| Crystal | Space group | Theory | Reuss bulk modulus at room temperature from a machine-learning interatomic potential [GPa] |
|---|---|---|---|
| NdNi2As2 | P4/nmm | a learned potential, Reuss's bound at 300 K, on a structure that the potential relaxed and DFT didn't | 123.5 |